Calculated properties

Calculations on LaPb<sub>2</sub>SbO<sub>6</sub> [R-3, no. 148] with HSE yield a calculated minimum direct band gap of 4.00 eV, a calculated band gap with SOC of 3.78 eV and a calculated smallest same-k valence-to-conduction gap with SOC of 3.78 eV. With r²SCAN, we obtain for Al<sub>3</sub>ZnFe<sub>2</sub> [P4/mmm, no. 123] a maximum spin moment within an atomic sphere of 1.34 μB. With r²SCAN, we obtain for Co<sub>3</sub>La<sub>2</sub> [Cmce, no. 64] an ε″ (interband, 0.5 eV) of 51, an ε″ (interband, 0.75 eV) of 42, an ε″ (interband, 1 eV) of 35, an ε″ (interband, 1.25 eV) of 30, an ε″ (interband, 1.5 eV) of 29 and an ε″ (interband, 2 eV) of 28. With r²SCAN, we obtain for InPd<sub>8</sub>Ge<sub>2</sub> [C2/m, no. 12] a volume-normalised absorption cross-section of a small spherical particle in water over 400–700 nm of 21 μm²/μm³ and a volume-normalised absorption cross-section of a small spherical particle in water over 700–1350 nm of 5.3 μm²/μm³. Calculations on IrNb<sub>2</sub>S<sub>6</sub> [C2/m, no. 12] with r²SCAN+rVV10 yield an average QTAIM atomic volume of Ir of 15.2 Å3, an average QTAIM atomic volume of Nb of 11.8 Å3 and an average QTAIM atomic volume of S of 22.9 Å3. Calculations on AgPd<sub>2</sub>Y<sub>3</sub> [Cmmm, no. 65] with r²SCAN yield a volume-normalised absorption cross-section of a small spherical particle in water over 400–700 nm of 33 μm²/μm³ and a volume-normalised absorption cross-section of a small spherical particle in water over 700–1350 nm of 9.0 μm²/μm³. Calculations on SnCo<sub>4</sub>Ti<sub>3</sub> [P4/mmm, no. 123] with r²SCAN yield a magnetic moment at the Co site of 1.34 μB. Calculations on SrBi<sub>2</sub>O<sub>6</sub>Te [R3, no. 146] with r²SCAN yield a bulk modulus K of 31 GPa.